Y3GeSe2 (space group Immm) by r2SCAN+rVV10 → shear modulus G 53 GPa, modulus of elasticity in tension 130 GPa
Ca3Co2V3O12 (space group C2/c) by r2SCAN+U (remark: the magnetic order is undecided) → highest magnetic moment on any atom 2.60 μ_B, Js 0.17 T, energy gain of the FM state over the most stable alternative spin configuration 0.0 meV per magnetic atom
W2Mo3Si3 (101) (space group Ibam) by r2SCAN meta-GGA → work function φ 4.5 eV
ZrPdZn (space group P63/mmc), (10-12) surface by r2SCAN meta-GGA → surface energy per unit area 1.6 J m-2
SiTe3 (space group Pnma) by r2SCAN meta-GGA → net magnetic moment μ 0.0 μB per atom
Sc5Zr3N8 (space group R-3m) by GGA-PBEsol → net magnetic moment μ 0.0 μB per atom
Zr3Pd4 (space group R-3) by r2SCAN meta-GGA → bulk modulus 156 GPa
Y5Al3C4 (space group P4/mbm) by r2SCAN meta-GGA → net magnetic moment μ 0.0 μB per atom
Zr6O11 (space group Pmm2), O_i by the study of a defect (r2SCAN, against HSE06's band edges) → formation energy of the defect with the Fermi level at mid-gap, under growth conditions that favour it -1.11 eV, interstitial formation energy at mid-gap (elemental reference) -6.53 eV
Hf6N (space group P-31c) by r2SCAN meta-GGA → E_f -0.6 eV per atom
Tm4S3 (space group R-3m) by r2SCAN meta-GGA (remark: 4f moments left out) → net magnetic moment μ 0.0 μB per atom
Sc5TaC4 (space group C2) by r2SCAN meta-GGA → net magnetic moment μ 0.0 μB per atom